{"compound": "WC-type niobium nitride", "space_group": "P6̄m2", "system": "+2% biaxial strain in the (11-20) plane", "measured": "unstrained NbN (δ, cubic, B1 (rock-salt), Fm-3m): resistivity = 60 μΩ cm", "method": "PBEsol", "remark": "doubtful", "resistivity ρ at 300 K [μΩ·cm]": 31.4}
{"compound": "B₂NP", "space_group": "P3m1", "system": "+1.5% biaxial strain in the (0001) plane", "method": "PBEsol", "relative change in the (0001) interplanar spacing [%]": -0.263}